Simulation summary

Within PBEsol on HSE06 geometries, Ge replacing N (GeN) in GaN (gallium mononitride) (charge +2, spin 3/2, about C3v symmetry, nucleus: Ga with 4 N at 1.92 to 1.96 Å, 5.0 Å from the atom with the most spin, mean of 6 alike) (remark: the isotropic part lacks core polarization) is found to have an A_iso(⁶⁹Ga) of 6.21 MHz and a b(⁶⁹Ga) (axial hf term, A∥ = a + 2b) of 1.55 MHz.